DFT results

compound & symmetry & method & volume [Å³/atom] \\
\hline
MoBaS4 & I41/a & r2SCAN & 28.6 \\